First-principles data

According to PBEsol on HSE06 geometries, Fe on Mg's site in MgO in Fm-3m (charge 0, spin 2, about C2h symmetry, nucleus: Mg with 6 O at 2.09 to 2.10 Å, 4.22 Å from the atom with the most spin, mean of 2 alike) has a quadrupole coupling eQVzz/h of ²⁵Mg of -0.07 MHz and a net spin on the atom (in its Voronoi cell) of 0.005 electrons.
At the HSE06 hybrid DFT level, Mg on Si's site next to Mg on Si's site in 4H-SiC in P63mc (4H polytype, charge -1, spin 3/2, on the hexagonal site of Si and the quasi-cubic site of Si, about C1 symmetry, nucleus: Mg with 4 C at 2.05 to 2.15 Å, part of the defect, 2.09 Å from the atom with the most spin) shows a quadrupole coupling eQVzz/h of ²⁵Mg of -12.7 MHz, a field-gradient asymmetry η of 0.81, a net spin on the atom (in its Voronoi cell) of 0.075 electrons, a net s spin on the atom (in its PAW sphere) of -0.004 electrons, a net p spin on the atom (in its PAW sphere) of 0.024 electrons and a net d spin on the atom (in its PAW sphere) of 0.011 electrons.